r²SCAN+rVV10 run on rhombohedral MnLa2MgO6 (#148), Li atom occupying a Mg lattice site (Li_Mg), sublattice concentration 1/4 finished: calculated widest gap near the Fermi level = 2.683 eV, calculated gap between filled and empty levels = 0.000 eV
HSE run on tetragonal Al3Zn5La2 (#115), neutral La monovacancy (V_La), calculated in a cell of 40 atoms finished: density of states within about 0.4 eV of the Fermi level = 0.368 states/eV per atom
AM05 run on orthorhombic Mo3W2V3(100) slab (#71), 7.7 Å thick film finished: work function = 3.35 eV
GGA-PBEsol run on orthorhombic TaZr3Mg5 (#44) finished: longitudinal speed of sound in a polycrystal = 4.587 km/s, transverse speed of sound in a polycrystal = 2.564 km/s, elastic Debye temperature = 305.6 K
HSE run on hexagonal cadmium oxide(0001) slab (#194), 11.8 Å thick film finished: ionization potential = 5.87 eV
BEEF-vdW run on tetragonal ZnCu3Y4 (#123) finished: calculated band gap = 0.00 eV
r²SCAN run on tetragonal Al5Cu4Ni(110) slab (#123), 8.3 Å thick film finished: work function = 4.66 eV
r²SCAN run on Sn2GeSi11 (Cm), neutral Si vacancy (site 7 of 11), 42-atom cell, from the pure elements (remark: doubtful: it includes the strain energy of another functional's geometry) finished: formation energy = 3.63 eV
GGA-PBEsol run on TiV2Ir (F-43m), neutral Ti-on-V antisite (next to 4 Ir and 4 V), 32-atom cell finished: density of states within about 0.4 eV of the Fermi level = 0.865 states/eV per atom
GGA-PBEsol run on Fe4NiPt3 (I4/mmm) finished: density = 14.04 g/cm³, mean distance to the nearest neighbour = 2.622 Å, lattice constant a = 5.275 Å, lattice constant c = 7.372 Å, mean distance from Pt to its 12 nearest neighbours = 2.627 Å, mean distance from Ni to its 12 nearest neighbours = 2.627 Å
HSE run on SnPbS2 (Pmmm), neutral S vacancy (next to 6 Pb), 24-atom cell finished: calculated gap between filled and empty levels = 0.051 eV
GGA-PBEsol run on tetragonal AuIr3Ca2Ge4 (#115) finished: density of states within about 0.4 eV of the Fermi level = 0.550 states/eV per atom
GGA-PBEsol run on Ti2Al3, (100) film, about 8 Å thick ({110} on the underlying cubic axes), with Si for the outermost Al finished: mean distance to the nearest neighbour = 2.612 Å, height between the outermost atoms = 6.693 Å, distance from a replaced site to the nearest atom of the rest of the film = 2.519 Å
r²SCAN run on trigonal tantalum disilicide (#151), Ti atom occupying a Ta lattice site (Ti_Ta), sublattice concentration 1/9 finished: substitution energy = -0.38 eV
r²SCAN run on hcp nickel, Ir on a lattice site (Ir_Ni), 6.25% Ir substitution finished: density of states within about 0.4 eV of the Fermi level = 1.377 states/eV per atom, spin polarisation near the Fermi level = -75.17 %, net spin moment of the cell = 11.83 μB, largest spin moment on one atom = 0.818 μB
PET-MAD-S 1.6 (machine-learned potential) run on Pd2AgCu5 (I4/mmm), Ga substituting for Cu (next to 2 Ag, 6 Cu and 4 Pd), 1 in 20 finished: substitution energy = -0.98 eV